DFT results

| crystal | space group | system | method | Δz above the unrelaxed top layer of the terrace [angstrom] | shortest tin-copper distance [angstrom] |
|---|---|---|---|---|---|
| copper | Fm-3m | Sn impurity on the (111) surface, substitutional Sn in the topmost Cu layer midway between close-packed steps (type B, triangular microfacet), Sn–Sn spacing 7.6 Å in the step direction, unreconstructed vicinal (332) with 11.7 Å terraces | PBEsol | 0.52 | 2.62 |